DFT results

Compound  Space group  Case  Method  Remark  Result
the aqueous cleavage of the Si-O bond of Si(OSiH3)2F-OSiH3 (a cluster model of SiO2) by H2SO4  -  3 further explicit waters, etchant at 1 mol/L, its parts already together, associative path  PBE0-D3(BJ)/SMD//B3LYP-D4  this method missed its lab check  ΔG‡(25 °C, largest rise from reactants or any earlier minimum) 78.3 kJ/mol; common logarithm of the transition-state theory (TST) rate per bond per second with 1 molar pre-associated etchant at 25 °C -0.9
Ge–Ge bond rupture on OH⁻ attack in aqueous medium (germanium represented by the cluster Ge(GeH₃)₃–GeH₃)  -  3 extra explicit H2O, [etchant] = 1 M, direct route, no adduct  ωB97M-V/SMD//B3LYP-D4  this method missed its lab check; ωB97M-V's barriers for Ge and SiGe are far above those from measured etch rates  contribution of the gas-phase electronic energy to Δ‡G at T = 25 °C -5.1 kJ/mol; continuum solvation contribution to ΔG‡ at 25 °C 74.3 kJ/mol; zero-point vibrational energy (ZPVE) contribution to the Gibbs energy of activation at 25 °C -3.1 kJ/mol; ΔH‡_thermal (25 °C, excl. ZPE) -1.6 kJ/mol; contribution of the entropy of activation to ΔG‡ at 25 °C (−TΔS‡) 57.0 kJ/mol
reaction Mo((CH3)3CN)2(N(CH3)2)2* → Mo((CH3)3CN)2(N(CH3)2)* + N(CH3)2* on Mo(110) precovered with 9.1 H per nm²  -  lateral cell area: 1.75 nm²  harmonic transition-state theory on RPBE//rev-vdW-DF2  may be too fast, as any rise to the separated fragments isn't counted  common logarithm of the reaction probability per surface collision from the gas phase at 300 °C, layer blocking not included -18.8
Ga-doped wurtzite Al₀.₆₇Sc₀.₃₃N with Ga on 16.7% of cation sites  -  (0001) layer under equibiaxial strain of -2%, one Al₂₄Sc₁₆Ga₈N₄₈ special quasi-random cell, domain-wall-free polarity inversion through the h-BN-like layered structure  r2SCAN  -  spontaneous polarization Ps (half the switched charge along c) 124.8 μC cm⁻²
gaseous PMe  -  -  PBE0-D3(BJ)  -  P-C bond length (central atom to ligand) 1.833 Å; q(P) of the central atom, IAO 0.14 e; net Bader charge on the P center 0.49 e
zirconium nitride  Fm3̄m, cubic  interstitial Al (Alᵢ) diffusion  HSE06 on r²SCAN geometries  not checked against measurements; a hybrid on so coarse a k-mesh is unreliable in a metal  migration barrier in all three dimensions 2.27 eV
gallium nitride  -  Cr on the Ga site  HSE06  this method missed its lab check  highest stable defect charge state 1 e; q_min (lowest stable charge state) -1 e
TiAl  P4/mmm  randomly placed Ti atoms on Al sites, 11.8 per 100 lattice sites, or 24% of the Al sites  PBEsol  -  mass per unit volume 4.13 g/cm³; (V − V_perfect)/V_perfect at equal number of lattice sites (uncertainty ≥ 0.5 pp) 1.6 %
clean p(2×2)-reconstructed Ge(100) surface with asymmetric (buckled) dimers after uptake of 1.6 Cl atoms/nm²  -  removal of one surface atom as GeCl(g), A = 1.28 nm² per surface cell  HSE06//r²SCAN+rVV10  not checked against measurements; an upper bound  E_removal (easiest site found, any ligands from the surface) 4.28 eV
amorphous In-Ga-Zn oxide (In:Ga:Zn = 2:2:1)  -  O atom (bonded to 2 In and 1 Ga; 3.18 Å from the defect) at interstitial H (charge -1; as a hydroxyl; nearest metals Ga at 2.4 Å, Zn at 2.6 Å, Zn at 2.6 Å, In at 2.8 Å and Ga at 2.9 Å)  LAK on r²SCAN geometries  such values missed their lab check; a learned potential made the glass; it may ionize in a larger cell; metals trap two of the electrons, and in HSE06 such forms are almost never as stable as charge +1; the sign means little, as η is near 1  ¹⁷O quadrupole coupling constant (C_Q) -5.10 MHz
aqueous conversion of [Co(C4H13N3)(H2O)3]²⁺ (octahedral, quartet, ligand bound by 3 amine N) to [Co(C4H13N3)(H2O)2]²⁺ (trigonal bipyramidal, quartet, ligand bound by 3 amine N)  -  balanced by liquid water; ligand, in any protonation state: diethylenetriamine  PBE0-D3(BJ)/SMD//B3LYP-D4 with no outer waters  not checked against measurements  standard Gibbs energy change at 25 °C -0.5 kJ/mol
wurtzite CdSe, 180° domain wall, (213̄0) wall plane  -  IDB* with kinks 2.5 u.c. apart, migration step = shift of the existing kinks  r²SCAN+rVV10  this method missed its lab check  normal expansion at the domain wall, δ⊥ 12 pm